First-principles data

compound & symmetry & case & theory & remark & defect formation enthalpy ΔHf [eV] \\
\hline
RhCo2Al4 & R-3m & neutral Al interstitial, 28-atom cell, from the pure elements & DFT (PBEsol) & - & -0.66 \\
WMoRh2 & Pmm2 & neutral W vacancy, 32-atom cell, from the pure elements & WC & doubtful: it includes the strain energy of another functional's geometry & 3.15 \\
AgCu2I4 & I-4, #82 & neutral silver vacancy (V_Ag), 35-atom simulation cell, with respect to the elemental phases & DFT (r2SCAN) & - & 0.84 \\
Ca2MnPd9 & P4/mmm, #123 & neutral palladium vacancy (V_Pd) (site 3 of 4), 24-atom simulation cell, with respect to the elemental phases & optB88-vdW & doubtful: it includes the strain energy of another functional's geometry & 1.18 \\
Co2FeNi4Pt & P4mm, #99 & neutral platinum on the nickel site (Pt_Ni) (next to 4 Co, 4 Ni and 4 Pt), 32-atom simulation cell, with respect to the elemental phases & DFT (r2SCAN) & doubtful: it includes the strain energy of another functional's geometry & 0.42 \\
Ge6SSe4Te & P3m1, #156 & neutral sulfur on the selenium site (S_Se) (site 1 of 4), 36-atom simulation cell, with respect to the elemental phases & DFT (LDA) & doubtful: it includes the strain energy of another functional's geometry & -0.26 \\
OSn2Zr6 & P4/mnc, #128 & neutral tin vacancy (V_Sn), 36-atom simulation cell, with respect to the elemental phases & PET-OMAD-S (machine-learned potential) & doubtful: it relaxed to a cell whose proportions differ from the given one's by over 8% & 4.15 \\
Mo5V3 & Im-3m, #229 & neutral molybdenum vacancy (Vac_Mo) (next to 2 Mo and 6 V), 32-atom host supercell, Mo-rich regime & AM05 & doubtful: it includes the strain energy of another functional's geometry & 4.11 \\
MgRhY2 & P4/mmm, #123 & neutral rhodium vacancy (V_Rh), 32-atom simulation cell, with respect to the elemental phases & DFT (PBEsol) & - & 1.76 \\
ordered InP0.125As0.75Sb0.125 & Cm, #8 & neutral indium vacancy (V_In) (site 3 of 8), 32-atom simulation cell, with respect to the elemental phases & DFT (r2SCAN) & doubtful & 3.80 \\
ordered Ta0.5Nb0.5W & Pmmm, #47 & neutral niobium vacancy (V_Nb), 32-atom simulation cell, with respect to the elemental phases & SevenNet-l3i5 (machine-learned potential) & - & 2.49 \\
MgN4Sc2Sn & Pmm2, #25 & neutral scandium vacancy (V_Sc) (site 2 of 2), 32-atom simulation cell, with respect to the elemental phases & MACE-MPA-0 (machine-learned potential) & - & 7.85 \\
In2Te & P-3m1, #164 & neutral indium on the tellurium site (In_Te), 54-atom host supercell, In-rich regime & r2SCAN+SOC & doubtful: it includes the strain energy of another functional's geometry & 0.39 \\
GaNi4Zr & F-43m, #216 & neutral gallium vacancy (V_Ga), 24-atom simulation cell, with respect to the elemental phases & DFT (r2SCAN) & - & 1.84 \\
Al6GaN8Y & P-42m, #111 & neutral nitrogen vacancy (V_N) (next to 3 Al and 1 Y), 32-atom simulation cell, with respect to the elemental phases & hybrid DFT (HSE06) & doubtful: it includes the strain energy of another functional's geometry & 4.66 \\
Ir5Ta3 & Cmmm, #65 & neutral tantalum vacancy (V_Ta) (next to 8 Ir and 4 Ta), 32-atom host supercell, Ir-rich regime & DFT (r2SCAN) & - & 0.88 \\